Calculated properties

DD-PBE0 on HSE06 geometries run on rutile TiO₂ (P4₂/mnm), substitutional W on the Ti site (W_Ti), charge 0, spin 1, about Cs symmetry, nucleus: Ti with 6 O at 1.93 to 2.00 Å, 3.56 Å from the atom with the most spin (remark: not checked against measurements) finished: nuclear quadrupole coupling constant C_Q of ⁴⁷Ti = -8.56 MHz
HSE run on monoclinic ZrO₂, complex formed by substitutional C on the O site and substitutional Ti on the Zr site (C_O–Ti_Zr), charge -1, spin 1/2, on the O site with 4 Zr at a mean 2.21 Å, about C1 symmetry, nucleus: Ti with 6 O at 1.91 to 2.42 Å and 1 C at 1.99 Å, part of the defect, 1.99 Å from the atom with the most spin (remark: not checked against measurements; this charge is never the stable one) finished: nuclear quadrupole coupling constant C_Q of ⁴⁷Ti = -52.1 MHz, EFG asymmetry (V_xx − V_yy)/V_zz = 0.57
r2SCAN on HSE06 geometries run on tetragonal SrTiO₃ (I4/mcm), substitutional Ru on the Ti site (Ru_Ti), charge 0, spin 1, about C1 symmetry, nucleus: Ti with 6 O at 1.87 to 2.04 Å, 3.92 Å from the atom with the most spin (remark: not checked against measurements; some of the distortion may be the host's own) finished: nuclear quadrupole coupling constant C_Q of ⁴⁷Ti = 11.6 MHz
PBEsol on HSE06 geometries run on 2H-AlN, complex formed by substitutional Si on the Al site and substitutional Ti on the Al site (Si_Al–Ti_Al), charge +1, spin 1/2, about C1 symmetry, nucleus: Ti with 4 N at 1.95 to 2.06 Å, part of the defect and with the most spin (remark: not checked against measurements) finished: nuclear quadrupole coupling constant C_Q of ⁴⁷Ti = 28.8 MHz